Computed values

1. RhH on Si-terminated RhSi(011) (MnP prototype, axes b < a < c): rev-vdW-DF2 (remark: this method missed its lab check) formation energy relative to Rh(s) and H₂(g) 0.23 eV
2. non-crystalline In–Ga–Zn oxide with [In]:[Ga]:[Zn] = 5:1:3, Zn atom (neighbours O at 1.95, 1.96 and 1.97 Å; nearest metal Zn at 2.69 Å; 1.88 Å from the defect) with the most spin in its sphere at an O vacancy (charge +1; the missing O was bonded to 3 In and 1 Zn; nearest metals Zn at 1.9 Å, In at 2.1 Å, In at 2.2 Å, In at 2.8 Å and Zn at 3.0 Å): HSE06 on r2SCAN geometries (remark: a learned potential made the glass; it may ionize in a larger cell; this form is never the stable one in HSE06) site-projected s spin magnetisation (PAW sphere) 0.057 electrons, p-orbital spin population in the atom's PAW sphere 0.047 electrons, d-orbital spin population in the atom's PAW sphere 0.004 electrons